Simulation summary

initially bare InP(110), after adsorbing 8.2 HBr per nm², 1.47 nm² cell; rev-vdW-DF2//r²SCAN+rVV10 (remark: a rebuilt layer, which a real surface needn't reach; r2SCAN+rVV10 missed its lab check on level shifts); ΔE_vac vs. the unmodified surface (referenced to the potential deep in the slab) 0.32 eV
siloxane-bridged (0001) surface of α-quartz SiO2, initially bare, after substitution of 2 Cl for each of 7.0 O atoms per nm², periodic surface cell, 1.44 nm² in area; HSE06//r²SCAN+rVV10 (remark: a rebuilt layer, which a real surface needn't reach); ΔE_vac vs. the unmodified surface (referenced to the potential deep in the slab) 0.18 eV
AlN(0001) (0.75 ML NH2 and 0.25 ML NH3 filling the Al top sites) + 1.0 HF adsorbed per nm², periodic surface cell, 1.00 nm² in area; r²SCAN+rVV10 (remark: the polar slab has an unscreened field); ΔE_vac vs. the unmodified surface (referenced to the potential deep in the slab) 0.03 eV
chlorine-modified amorphous InGaZnO4 (bare starting surface, 3.4 substitutions/nm², each replacing one O with 2 Cl), periodic surface cell, 1.16 nm² in area; HSE06//r²SCAN+rVV10 (remark: a rebuilt layer, which a real surface needn't reach; one patch of a glass that a learned potential made); ΔE_vac vs. the unmodified surface (referenced to the potential deep in the slab) 0.46 eV
(111) surface of cubic bixbyite Y2O3, initially clean, following adsorption of 0.5 HCl nm⁻², periodic surface cell, 1.94 nm² in area; HSE06//r²SCAN+rVV10; ΔE_vac vs. the unmodified surface (referenced to the potential deep in the slab) 0.06 eV
fluorine-modified amorphous HfO2 (bare starting surface, 0.8 substitutions/nm², each replacing one O with 2 F), periodic surface cell, 1.20 nm² in area; RPBE//r²SCAN+rVV10 (remark: one patch of a glass that a learned potential made); ΔE_vac vs. the unmodified surface (referenced to the potential deep in the slab) 0.29 eV
monolayer Cl-terminated Si(111) (one Cl per top Si atom) after uptake of a further 5.2 Cl atoms per nm², periodic surface cell, 1.15 nm² in area; r²SCAN+rVV10 (remark: a rebuilt layer, which a real surface needn't reach; this method missed its lab check on level shifts); ΔE_vac vs. the unmodified surface (referenced to the potential deep in the slab) 0.08 eV
initially clean wurtzite ZnO(10-10) surface after adsorption of 1.5 HBr molecules per nm², periodic surface cell, 1.34 nm² in area; HSE06//r²SCAN+rVV10; ΔE_vac vs. the unmodified surface (referenced to the potential deep in the slab) 0.24 eV
4H-SiC(0001), with one H on each top Si atom, after adsorbing 3.1 HCl per nm², 0.98 nm² cell; r²SCAN+rVV10 (remark: a rebuilt layer, which a real surface needn't reach; on the hexagonally stacked one of this polytype's two terraces; this method missed its lab check on level shifts); ΔE_vac vs. the unmodified surface (referenced to the potential deep in the slab) 0.39 eV
reconstructed, initially clean β-Ga2O3(010) slab with 2 F substituted for each of 7.3 O atoms per nm², periodic surface cell, 1.37 nm² in area; HSE06//r²SCAN+rVV10 (remark: a rebuilt layer, which a real surface needn't reach); ΔE_vac vs. the unmodified surface (referenced to the potential deep in the slab) 0.45 eV
HCl-covered hydroxylated anatase TiO2(001) (terminal OH density 4.7 nm⁻², HCl coverage 0.8 nm⁻²), periodic surface cell, 1.28 nm² in area; r²SCAN+rVV10 (remark: a rebuilt layer, which a real surface needn't reach); ΔE_vac vs. the unmodified surface (referenced to the potential deep in the slab) -0.25 eV
reorganized amorphous Si3N4 surface with NH2 and NH terminations after HF adsorption to a coverage of 1.7 nm⁻², periodic surface cell, 1.16 nm² in area; r²SCAN+rVV10 (remark: a rebuilt layer, which a real surface needn't reach; one patch of a glass that a learned potential made); ΔE_vac vs. the unmodified surface (referenced to the potential deep in the slab) -0.07 eV
hydroxylated rutile SnO2(110), with 4.7 terminal OH and 4.7 bridging OH per nm², after replacing 2.3 OH per nm² by F, periodic surface cell, 1.29 nm² in area; HSE06//r²SCAN+rVV10 (remark: sensitive to the slab's thickness); ΔE_vac vs. the unmodified surface (referenced to the potential deep in the slab) 0.55 eV
HF/hydroxylated In2O3(111) (bixbyite, 0.6 HF per nm² adsorbed on a surface with 3.4 bridging OH per nm²), periodic surface cell, 1.78 nm² in area; r²SCAN+rVV10; ΔE_vac vs. the unmodified surface (referenced to the potential deep in the slab) 0.38 eV
Si0.5Ge0.5(100)-(2×1), with one Cl on each dimer atom, after adsorbing 13.1 O per nm², 1.23 nm² cell; r²SCAN+rVV10 (remark: a rebuilt layer, which a real surface needn't reach; one random arrangement of the alloy; this method missed its lab check on level shifts); ΔE_vac vs. the unmodified surface (referenced to the potential deep in the slab) -0.65 eV
initially clean α-Al2O3(0001) surface with 0.7 O atoms per nm² each replaced by 2 Br, periodic surface cell, 1.37 nm² in area; HSE06//r²SCAN+rVV10; ΔE_vac vs. the unmodified surface (referenced to the potential deep in the slab) 1.30 eV
ML-MoS2 with a substitutional O density of 11.5 nm⁻² on S sites, periodic surface cell, 1.40 nm² in area; r²SCAN+rVV10; ΔE_vac vs. the unmodified surface (referenced to the potential deep in the slab) 1.48 eV
pristine GaN(10-10) after adsorption of 9.1 HCl/nm², periodic surface cell, 0.99 nm² in area; r²SCAN+rVV10 (remark: a rebuilt layer, which a real surface needn't reach); ΔE_vac vs. the unmodified surface (referenced to the potential deep in the slab) 2.41 eV
hydroxylated monoclinic ZrO2(-111) with a bridging OH coverage of 4.5 per nm², in which 0.8 OH per nm² have been replaced by Cl, periodic surface cell, 1.33 nm² in area; rev-vdW-DF2//r²SCAN+rVV10; ΔE_vac vs. the unmodified surface (referenced to the potential deep in the slab) 0.29 eV
initially bare α-MoO3(010), after adsorbing 3.1 HF per nm², 1.29 nm² cell; r²SCAN+rVV10 (remark: the slab may be too thin); ΔE_vac vs. the unmodified surface (referenced to the potential deep in the slab) 0.04 eV